Computed values

Formula	Space group	System	Functional	Remark	Result
Ba₃As₂P	No. 189	-	PBEsol	-	harmonic mean of the directional hole effective masses 0.656 m_e; polycrystalline shear modulus in the Voigt-Reuss-Hill approximation 17.78 GPa; VRH Young's modulus 46.23 GPa; elastic stiffness constant C11 58.14 GPa; elastic stiffness constant C12 29.88 GPa
GeSn3O8	Pmmm	-	rVV10	doubtful: it includes the strain energy of another functional's geometry	formation enthalpy -1.7 eV atom⁻¹
HgZnTe2	I-42d	at 3 GPa	N12	-	calculated smallest valence-to-conduction band gap at the same k-point 0.387 eV
DyWO₄	No. 65	-	PBEsol	-	cell volume per atom 13 Å³ per atom
MnNi₂CuN	No. 123	-	HSE06	not the ground state	formation enthalpy -0.2 eV atom⁻¹
Mg2Sn3S3Se2	R-3m	on the lattice of Mg2Pb3S3Se2	HSE06	-	calculated smallest valence-to-conduction band gap at the same k-point 0.752 eV
La₂Rh	No. 166	-	PBEsol	doubtful: it relaxed to a cell whose proportions differ from the given one's by over 8%	formation enthalpy -0.5 eV atom⁻¹
Hg5SeTe4	I-4	-	PET-OMAD-S (machine-learned potential)	-	elastic stiffness constant C44 18.32 GPa; Poisson's ratio ν_H in the Hill approximation 0.371; polycrystalline longitudinal elastic wave velocity v_l 2.685 km s⁻¹; shear sound speed (polycrystalline) 1.216 km s⁻¹; Debye characteristic temperature from elastic data 126.7 K
TaWMo	No. 38	-	HSE06	-	cell volume per atom 16 Å³ per atom
ordered Rb₂S₀.₅Se₀.₅	No. 166	-	rVV10	-	polycrystalline shear modulus in the Voigt-Reuss-Hill approximation 6.89 GPa; VRH Young's modulus 18.22 GPa; Poisson's ratio ν_H in the Hill approximation 0.323; polycrystalline longitudinal elastic wave velocity v_l 2.925 km s⁻¹; shear sound speed (polycrystalline) 1.496 km s⁻¹
ZrTiMoN₃	No. 149	-	r2SCAN	-	formation enthalpy -1.2 eV atom⁻¹
Mg2Zn3Te5	I-4m2	+0.75% uniaxial strain along [110]	PBEsol	without LO-TO splitting	highest Γ-point phonon frequency 299 cm-1